Calculated properties

According to DFT (r2SCAN), Ta2V3Al (R-3m, #166) has a formation energy of -0.17 eV per atom.
At the DFT (r2SCAN) level, CaNpO2(SeO3)2 (P-1, #2) shows a formation energy of -2.08 eV per atom.
According to DFT (r2SCAN), Ba2YPoO6 (R-3, #148) has a formation energy of -2.60 eV per atom.
At the DFT (r2SCAN) level, Sc5HfAs6 (C2/m, #12) shows a formation energy of -1.54 eV per atom.
According to DFT (r2SCAN), triiron nitride (C2221, #20) has a formation energy of -0.02 eV per atom.
At the DFT (r2SCAN) level, strontium zinc oxysulfide (Cmc21, #36) shows a formation energy of -2.04 eV per atom.
According to DFT (r2SCAN), Y5Mg4In (P4/mmm, #123) has a formation energy of -0.23 eV per atom.
According to r2SCAN+U, A-site-ordered perovskite PrCu3Ru4O12 has a formation energy of -1.44 eV per atom.